Calculated properties

According to GGA-PBEsol, a neutral silicon monovacancy (VSi) (site 2 of 11) in Ge₄Si₁₁C (Cm, No. 8) (supercell size: 32 atoms) has an average nearest-neighbor outward relaxation at the defect site of -0.254 angstrom and a maximum host-atom displacement of 0.609 angstrom.

According to r²SCAN, a neutral gallium-on-iridium antisite (GaIr) in ZrIrGa₂ (Cmcm, No. 63) (supercell size: 32 atoms) has an average nearest-neighbor outward relaxation at the defect site of 0.069 angstrom and a maximum host-atom displacement of 0.129 angstrom.

According to r²SCAN, a neutral indium monovacancy (VIn) in CuIn₄AlO₈ (F-43m, No. 216) (supercell size: 28 atoms) has an average nearest-neighbor outward relaxation at the defect site of 0.181 angstrom and a maximum host-atom displacement of 0.286 angstrom.

According to r²SCAN, a neutral germanium monovacancy (VGe) in SnGeSi₆ (Amm2, No. 38) (supercell size: 64 atoms) has an average nearest-neighbor outward relaxation at the defect site of -0.223 angstrom and a maximum host-atom displacement of 0.517 angstrom.

According to r²SCAN, a neutral P vacancy in LaHfP2 (R-3m) (28-atom cell) has an average nearest-neighbor outward relaxation at the defect site of 0.090 angstrom and a maximum host-atom displacement of 0.149 angstrom.

According to r²SCAN, a neutral chromium-on-iridium antisite (CrIr) (site 2 of 2) in TiCrIr₆ (P-6m2, No. 187) (supercell size: 24 atoms) has an average nearest-neighbor outward relaxation at the defect site of -0.002 angstrom and a maximum host-atom displacement of 0.049 angstrom.

According to r²SCAN, a neutral Ag vacancy (site 2 of 2) in RbAgBr3 (I4/m) (30-atom cell) has an average nearest-neighbor outward relaxation at the defect site of 0.142 angstrom and a maximum host-atom displacement of 0.385 angstrom.

At the r²SCAN level, a neutral palladium monovacancy (VPd) (site 2 of 2) in Pd₂AgB (R3m, No. 160) (supercell size: 28 atoms) shows an average nearest-neighbor outward relaxation at the defect site of -0.005 angstrom and a maximum host-atom displacement of 0.095 angstrom.